crystal, case, functional, result
third transition state (TS3) on the pathway in which HF2⁻ attacks Zr(OH)3-OZr(OH)3 (a cluster representing ZrO2) in water and cleaves its Zr–O bond, "3 further explicit waters, etchant at 1 mol/L, a path on which the metal first binds the new group; at this point: 2 H transfers", ωB97M-V/SMD//B3LYP-D4, Zr-O Wiberg bond order (bond to the leaving group) 0.59; intrinsic atomic orbital charge on the central Zr 1.77 e; intrinsic atomic orbital charge on the leaving O -0.86 e
TS1 for Zr-O cleavage of ZrF3-OZr(OH)3 (ZrO2 cluster model) by aqueous F⁻, "3 further explicit waters, etchant at 1 mol/L, a path on which the metal first binds the new group; at this point: Zr-F forms", ωB97M-V/SMD//B3LYP-D4, Zr-O Wiberg bond order (bond to the leaving group) 0.52; intrinsic atomic orbital charge on the central Zr 1.90 e; intrinsic atomic orbital charge on the leaving O -0.82 e; Zr-F Wiberg bond order (forming bond) 0.04
the first transition state in the aqueous cleavage of the Zr-O bond of Zr(OH)3-OSi(OH)3 (a cluster model of a silicate of Zr) by HF, "3 further explicit waters, etchant at 1 mol/L, a path on which the metal first binds the new group; at this point: Zr-F forms", ωB97M-V/SMD//B3LYP-D4, Zr-O Wiberg bond order (bond to the leaving group) 0.69; intrinsic atomic orbital charge on the central Zr 1.75 e; intrinsic atomic orbital charge on the leaving O -0.98 e; Zr-F Wiberg bond order (forming bond) 0.09
the fourth transition state in the aqueous cleavage of the Zr-O bond of Zr(OH)2F-OZr(OH)3 (a cluster model of ZrO2) by HF with H3O⁺, "3 further explicit waters, etchant at 1 mol/L, its parts already together, a path on which the metal first binds the new group; at this point: Zr-O breaks", ωB97M-V/SMD//B3LYP-D4, Zr-O Wiberg bond order (bond to the leaving group) 0.05; intrinsic atomic orbital charge on the central Zr 1.90 e; intrinsic atomic orbital charge on the leaving O -0.69 e
first intermediate in the aqueous cleavage of the Zr-O bond of Zr(OH)3-OSi(OH)3 (a cluster model of a silicate of Zr) by F⁻, "3 further explicit waters, etchant at 1 mol/L, a path on which the metal first binds the new group; at this point: with the bond whole and a new group other than water on the metal", ωB97M-V/SMD//B3LYP-D4, Zr-O Wiberg bond order (bond to the leaving group) 0.66; intrinsic atomic orbital charge on the central Zr 1.74 e; intrinsic atomic orbital charge on the leaving O -1.00 e; Zr-F Wiberg bond order (new bond) 0.60
aqueous Zr–O cleavage intermediate of Zr(OH)2F-OZr(OH)3 (cluster model for ZrO2) with F⁻ as the attacking species, "3 further explicit waters, etchant at 1 mol/L, a path on which the metal first binds the new group; at this point: with the bond whole and a new group other than water on the metal", ωB97M-V/SMD//B3LYP-D4, Zr-O Wiberg bond order (bond to the leaving group) 0.41; intrinsic atomic orbital charge on the central Zr 1.77 e; intrinsic atomic orbital charge on the leaving O -0.84 e
second transition state in the aqueous cleavage of the Zr-O bond of Zr(OH)3-OSi(OH)3 (a cluster model of a silicate of Zr) by HF with H3O⁺, "3 further explicit waters, etchant at 1 mol/L, its parts already together, a path on which the metal first binds the new group; at this point: 2 H transfers", ωB97M-V/SMD//B3LYP-D4, Zr-O Wiberg bond order (bond to the leaving group) 0.40; intrinsic atomic orbital charge on the central Zr 1.81 e; intrinsic atomic orbital charge on the leaving O -0.94 e
the third transition state in the aqueous cleavage of the Zr-O bond of Zr(OH)2F-OZr(OH)3 (a cluster model of ZrO2) by HF2⁻, "3 further explicit waters, etchant at 1 mol/L, a path on which the metal first binds the new group; at this point: Zr-O breaks", ωB97M-V/SMD//B3LYP-D4, Zr-O Wiberg bond order (bond to the leaving group) 0.05; intrinsic atomic orbital charge on the central Zr 1.87 e; intrinsic atomic orbital charge on the leaving O -0.85 e
first intermediate in the aqueous cleavage of the Zr-O bond of ZrF3-OZr(OH)3 (a cluster model of ZrO2) by HF with H3O⁺, "3 further explicit waters, etchant at 1 mol/L, its parts already together, a path on which the metal first binds the new group; at this point: with the bond whole and a new group other than water on the metal", ωB97M-V/SMD//B3LYP-D4, Zr-O Wiberg bond order (bond to the leaving group) 0.43; intrinsic atomic orbital charge on the central Zr 1.91 e; intrinsic atomic orbital charge on the leaving O -0.81 e
the second intermediate in the aqueous cleavage of the Zr-O bond of Zr(OH)3-OZr(OH)3 (a cluster model of ZrO2) by HO2⁻ (keeping its O-O bond), "3 further explicit waters, etchant at 1 mol/L, a path on which the metal first binds the new group; at this point: with the bond whole and a new group other than water on the metal", ωB97M-V/SMD//B3LYP-D4, Zr-O Wiberg bond order (bond to the leaving group) 0.71; intrinsic atomic orbital charge on the central Zr 1.69 e; intrinsic atomic orbital charge on the leaving O -0.88 e
second intermediate in the aqueous cleavage of the Zr-O bond of Zr(OH)3-OZr(OH)3 (a cluster model of ZrO2) by H2O2 (keeping its O-O bond), "3 further explicit waters, etchant at 1 mol/L, a path on which the metal first binds the new group; at this point: with the bond whole and a new group other than water on the metal", ωB97M-V/SMD//B3LYP-D4, Zr-O Wiberg bond order (bond to the leaving group) 1.01; intrinsic atomic orbital charge on the central Zr 1.71 e; intrinsic atomic orbital charge on the leaving O -0.83 e
the fourth transition state in the aqueous cleavage of the Zr-O bond of ZrF3-OZr(OH)3 (a cluster model of ZrO2) by H3PO4, "3 further explicit waters, etchant at 1 mol/L, a path on which the metal first binds the new group; at this point: Zr-O breaks", ωB97M-V/SMD//B3LYP-D4, Zr-O Wiberg bond order (bond to the leaving group) 0.04; intrinsic atomic orbital charge on the central Zr 1.96 e; intrinsic atomic orbital charge on the leaving O -0.81 e
reaction intermediate for cleavage of the Zr–O bond in Zr(OH)2F-OZr(OH)3 (ZrO2 cluster model) by HF in aqueous solution, "3 further explicit waters, etchant at 1 mol/L, a path on which the metal first binds the new group; at this point: with the bond whole and a new group other than water on the metal", ωB97M-V/SMD//B3LYP-D4, Zr-O Wiberg bond order (bond to the leaving group) 0.17; intrinsic atomic orbital charge on the central Zr 1.81 e; intrinsic atomic orbital charge on the leaving O -0.67 e
the fifth transition state in the aqueous cleavage of the Zr-O bond of ZrF3-OZr(OH)3 (a cluster model of ZrO2) by H2O2 (keeping its O-O bond), "3 further explicit waters, etchant at 1 mol/L, a path on which the metal first binds the new group; at this point: Zr-O breaks", ωB97M-V/SMD//B3LYP-D4, Zr-O Wiberg bond order (bond to the leaving group) 0.04; intrinsic atomic orbital charge on the central Zr 1.94 e; intrinsic atomic orbital charge on the leaving O -0.71 e
the third intermediate in the aqueous cleavage of the Zr-O bond of Zr(OH)3-OZr(OH)3 (a cluster model of ZrO2) by HO2⁻ (keeping its O-O bond), "3 further explicit waters, etchant at 1 mol/L, a path on which the metal first binds the new group; at this point: with the bond whole and a new group other than water on the metal", ωB97M-V/SMD//B3LYP-D4, Zr-O Wiberg bond order (bond to the leaving group) 0.88; intrinsic atomic orbital charge on the central Zr 1.69 e; intrinsic atomic orbital charge on the leaving O -0.87 e
transition state in the aqueous cleavage of the Zr-O bond of Zr(OH)3-OZr(OH)3 (a cluster model of ZrO2) by acid hydrolysis with H3O⁺, "3 further explicit waters, etchant at 1 mol/L, hydrolysis; at this point: Zr-O breaks", ωB97M-V/SMD//B3LYP-D4, Zr-O Wiberg bond order (bond to the leaving group) 0.04; intrinsic atomic orbital charge on the central Zr 1.84 e; intrinsic atomic orbital charge on the leaving O -0.84 e
the second intermediate in the aqueous cleavage of the Zr-O bond of ZrF3-OZr(OH)3 (a cluster model of ZrO2) by HF2⁻, "3 further explicit waters, etchant at 1 mol/L, a path on which the metal first binds the new group; at this point: with the bond whole and a new group other than water on the metal", ωB97M-V/SMD//B3LYP-D4, Zr-O Wiberg bond order (bond to the leaving group) 0.72; intrinsic atomic orbital charge on the central Zr 1.82 e; intrinsic atomic orbital charge on the leaving O -0.85 e
reaction intermediate for cleavage of the Zr–O bond in Zr(OH)3-OZr(OH)3 (ZrO2 cluster model) by NH3 in aqueous solution, "3 further explicit waters, etchant at 1 mol/L, a path on which the metal first binds the new group; at this point: with the bond whole and a new group other than water on the metal", ωB97M-V/SMD//B3LYP-D4, Zr-O Wiberg bond order (bond to the leaving group) 0.41; intrinsic atomic orbital charge on the central Zr 1.70 e; intrinsic atomic orbital charge on the leaving O -0.83 e; Zr-N Wiberg bond order (new bond) 0.31
first intermediate of Zr–O bond scission in ZrF3-OZr(OH)3 (ZrO2 cluster model) by aqueous HF2⁻, "3 further explicit waters, etchant at 1 mol/L, a path on which the metal first binds the new group; at this point: with the bond whole and a new group other than water on the metal", ωB97M-V/SMD//B3LYP-D4, Zr-O Wiberg bond order (bond to the leaving group) 0.76; intrinsic atomic orbital charge on the central Zr 1.83 e; intrinsic atomic orbital charge on the leaving O -0.83 e
2nd intermediate in Zr-O cleavage with H2PO4⁻(aq) as the etching species and the Zr(OH)3-OZr(OH)3 cluster standing in for ZrO2, "3 further explicit waters, etchant at 1 mol/L, a path on which the metal first binds the new group; at this point: with the bond whole and a new group other than water on the metal", ωB97M-V/SMD//B3LYP-D4, Zr-O Wiberg bond order (bond to the leaving group) 0.46; intrinsic atomic orbital charge on the central Zr 1.79 e; intrinsic atomic orbital charge on the leaving O -0.82 e
the second transition state in the aqueous cleavage of the Zr-O bond of Zr(OH)2F-OZr(OH)3 (a cluster model of ZrO2) by F⁻, "3 further explicit waters, etchant at 1 mol/L, a path on which the metal first binds the new group; at this point: Zr-O breaks", ωB97M-V/SMD//B3LYP-D4, Zr-O Wiberg bond order (bond to the leaving group) 0.05; intrinsic atomic orbital charge on the central Zr 1.84 e; intrinsic atomic orbital charge on the leaving O -0.90 e
third intermediate in the aqueous cleavage of the Zr-O bond of Zr(OH)3-OZr(OH)3 (a cluster model of ZrO2) by H2PO4⁻, "3 further explicit waters, etchant at 1 mol/L, a path on which the metal first binds the new group; at this point: with the bond whole and a new group other than water on the metal", ωB97M-V/SMD//B3LYP-D4, Zr-O Wiberg bond order (bond to the leaving group) 0.41; intrinsic atomic orbital charge on the central Zr 1.72 e; intrinsic atomic orbital charge on the leaving O -0.83 e
the first intermediate in the aqueous cleavage of the Zr-O bond of Zr(OH)3-OZr(OH)3 (a cluster model of ZrO2) by HF2⁻ with NH4⁺, "3 further explicit waters, etchant at 1 mol/L, its parts already together, a path on which the metal first binds the new group; at this point: with the bond whole and a new group other than water on the metal", ωB97M-V/SMD//B3LYP-D4, Zr-O Wiberg bond order (bond to the leaving group) 0.87; intrinsic atomic orbital charge on the central Zr 1.74 e; intrinsic atomic orbital charge on the leaving O -0.83 e; Zr-F Wiberg bond order (new bond) 0.56
the transition state in the aqueous cleavage of the Zr-O bond of Zr(OH)2F-OZr(OH)3 (a cluster model of ZrO2) by acid hydrolysis with H3O⁺, "3 further explicit waters, etchant at 1 mol/L, hydrolysis; at this point: Zr-O breaks", ωB97M-V/SMD//B3LYP-D4, Zr-O Wiberg bond order (bond to the leaving group) 0.05; intrinsic atomic orbital charge on the central Zr 1.87 e; intrinsic atomic orbital charge on the leaving O -0.81 e
second transition state for Zr–O bond cleavage by aqueous F⁻ in the ZrO2 cluster model Zr(OH)3-OZr(OH)3, "3 further explicit waters, etchant at 1 mol/L, a path on which the metal first binds the new group; at this point: Zr-O breaks", ωB97M-V/SMD//B3LYP-D4, Zr-O Wiberg bond order (bond to the leaving group) 0.05; intrinsic atomic orbital charge on the central Zr 1.76 e; intrinsic atomic orbital charge on the leaving O -0.87 e
Zr(OH)3-OSi(OH)3 in water, "dash indicates the target bond, before onset of attack", ωB97M-V/SMD//B3LYP-D4, Zr-O Wiberg bond order (bond to the leaving group) 0.78; intrinsic atomic orbital charge on the central Zr 1.87 e; intrinsic atomic orbital charge on the leaving O -0.96 e; HOMO energy -11.077 eV; LUMO energy (may be a diffuse state) 0.472 eV
third intermediate in the aqueous cleavage of the Zr-O bond of Zr(OH)3-OZr(OH)3 (a cluster model of ZrO2) by HF2⁻, "3 further explicit waters, etchant at 1 mol/L, a path on which the metal first binds the new group; at this point: with the bond whole and a new group other than water on the metal", ωB97M-V/SMD//B3LYP-D4, Zr-O Wiberg bond order (bond to the leaving group) 0.49; intrinsic atomic orbital charge on the central Zr 1.79 e; intrinsic atomic orbital charge on the leaving O -0.83 e
2nd intermediate in Zr-O cleavage with HF2⁻(aq) as the etching species and the Zr(OH)2F-OZr(OH)3 cluster standing in for ZrO2, "3 further explicit waters, etchant at 1 mol/L, a path on which the metal first binds the new group; at this point: with the bond whole and a new group other than water on the metal", ωB97M-V/SMD//B3LYP-D4, Zr-O Wiberg bond order (bond to the leaving group) 0.45; intrinsic atomic orbital charge on the central Zr 1.82 e; intrinsic atomic orbital charge on the leaving O -0.83 e
fourth transition state in the aqueous cleavage of the Zr-O bond of Zr(OH)3-OZr(OH)3 (a cluster model of ZrO2) by HF2⁻ with NH4⁺, "3 further explicit waters, etchant at 1 mol/L, its parts already together, a path on which the metal first binds the new group; at this point: Zr-O breaks", ωB97M-V/SMD//B3LYP-D4, Zr-O Wiberg bond order (bond to the leaving group) 0.05; intrinsic atomic orbital charge on the central Zr 1.84 e; intrinsic atomic orbital charge on the leaving O -0.85 e
second intermediate in the aqueous cleavage of the Zr-O bond of Zr(OH)3-OSi(OH)3 (a cluster model of a silicate of Zr) by HF with H3O⁺, "3 further explicit waters, etchant at 1 mol/L, its parts already together, a path on which the metal first binds the new group; at this point: with the bond whole and a new group other than water on the metal", ωB97M-V/SMD//B3LYP-D4, Zr-O Wiberg bond order (bond to the leaving group) 0.30; intrinsic atomic orbital charge on the central Zr 1.79 e; intrinsic atomic orbital charge on the leaving O -0.86 e; Zr-F Wiberg bond order (new bond) 0.70
transition state in the aqueous cleavage of the Zr-O bond of Zr(OH)2F-OZr(OH)3 (a cluster model of ZrO2) by OH⁻, "3 further explicit waters, etchant at 1 mol/L, hydrolysis; at this point: Zr-O breaks", ωB97M-V/SMD//B3LYP-D4, Zr-O Wiberg bond order (bond to the leaving group) 0.07; intrinsic atomic orbital charge on the central Zr 1.77 e; intrinsic atomic orbital charge on the leaving O -0.87 e